Calculated properties

Crystal, Space group, Case, Method, Remark, Result
Cu(HSeO3)2, #14, T = 300 K, r2SCAN+rVV10, -, percent of heat-carrying phonon scattering due to four-phonon processes 13; tunnelling contribution as a percentage of thermal conductivity 13
YSc2Pt, #63, -, DFT (r2SCAN), -, Pt-site V_zz -2.57 ×10²¹ V/m²; Pt quadrupolar asymmetry parameter η_Q 0.53
Cm2AuP2O, #12, -, DFT (r2SCAN), -, Au-site V_zz 56.3 ×10²¹ V/m²; Au quadrupolar asymmetry parameter η_Q 0.29; Au quadrupolar coupling constant C_Q (absolute value) 744 MHz; frequency of the uppermost Au NQR line 377 MHz
RbBO2, #167, T = 300 K, DFT (r2SCAN), -, "lattice thermal conductivity κ_L in the a direction 0.93 W/m·K; lattice thermal conductivity along [010] 0.93 W/m·K; κ_L,c 0.67 W/m·K"
ZnTaO3, #2, -, DFT (r2SCAN), -, polaronic hole mass 2.5 m₀
CsAcHgS3, #11, -, r2SCAN+rVV10, -, Hg-site V_zz -16.3 ×10²¹ V/m²; Hg quadrupolar asymmetry parameter η_Q 0.54
C15 LaOs2, #227, Os-189 Mossbauer data, DFT (r2SCAN), -, Os Mössbauer quadrupole coupling constant e²qQ -17.70 mm/s; Os-site V_zz -24.9 ×10²¹ V/m²; Os quadrupolar asymmetry parameter η_Q 0.00
Ba3Te2O9, #194, valence-band holes, r2SCAN + SOC, -, peak relaxation-time-normalized power factor at 300 K 12 ×10¹⁰ W/(m K² s); peak relaxation-time-normalized power factor at 600 K 16 ×10¹⁰ W/(m K² s); peak relaxation-time-normalized power factor at 900 K 18 ×10¹⁰ W/(m K² s)
LuBi3O6, R-3, "interstitial Lu, in the growth that favours it most", r2SCAN with HSE06 band edges, further charges may be stable, formation energy at the VBM for charge state +2 -0.59 eV
TlCoIrCl6, #5, -, r2SCAN+U+rVV10, -, Ir-site V_zz 1.71 ×10²¹ V/m²; Ir quadrupolar asymmetry parameter η_Q 0.00; Ir quadrupolar coupling constant C_Q (absolute value) 33.7 MHz; frequency of the uppermost Ir NQR line 16.9 MHz
rhombohedral LaAlO3, R-3c, Mg on Al's site, hybrid DFT (HSE06), shallow levels aren't counted, most positive stable net charge 2 e; most negative thermodynamically stable charge state -1 e
NiAs-type BaO, P63/mmc, "K on Ba's site, in the growth that favours it most", r2SCAN with HSE06 band edges, -, formation energy ΔE_f with the Fermi level at the center of the bandgap -0.65 eV